Calculated properties

LiCo₂O₄ (P2/m, monoclinic), Co-site Fe (Fe_Co) (site 2 of 2), 12.5% Fe / DFT (PBE) / a 4.862 angstrom / lattice constant b 2.831 angstrom / c-axis length 5.161 angstrom / average of the 6 shortest interatomic distances from the doping site 1.880 angstrom / relative change in volume per atom 0.298 %
InGaAlP₃ (P3m1, trigonal), (11-20) facet, 5.9 Å film / DFT (PBEsol) / ionization energy 5.47 eV
In₃Ga₃PAs₅ (P3m1, trigonal), neutral Ga on the In site (Ga_In) (site 1 of 3), 36-atom cell / DFT (PBE) / mean outward relaxation of the nearest neighbours around the defect -0.137 angstrom / largest displacement magnitude among host-lattice atoms 0.145 angstrom
HfTaC₂ (R-3m, rhombohedral), neutral vacant Hf site (Va_Hf), 28-atom cell / DFT (PBE) / mean outward relaxation of the nearest neighbours around the defect 0.061 angstrom / largest displacement magnitude among host-lattice atoms 0.090 angstrom
HfSSe, neutral vacant Hf site (Va_Hf) in a sheet, 36-atom cell / DFT-LDA / thickness t measured between outermost atomic centres 3.105 angstrom / mean outward relaxation of the nearest neighbours around the defect 0.102 angstrom / largest displacement magnitude among host-lattice atoms 0.261 angstrom
β-Si₃N₄, (0001) facet, 4.4 Å film / PBE+D3(BJ) / ionization energy 6.02 eV
Li2GaInO4 (C2221) / DFT (PBE) / ρ_calc 4.283 g/cc / average nearest-neighbor distance ⟨dNN⟩ 1.919 angstrom / a 7.745 angstrom / lattice constant b 8.018 angstrom / c-axis length 6.554 angstrom / mean separation ⟨d⟩ between indium and its 4 closest neighbors 2.074 angstrom
rutile-type SiO₂, (100) facet, 6.4 Å film / r²SCAN+D3(BJ) / CBM depth below vacuum 3.88 eV [measured: SiO2 (amorphous): electron affinity 0.9 eV (300 K, approximate)]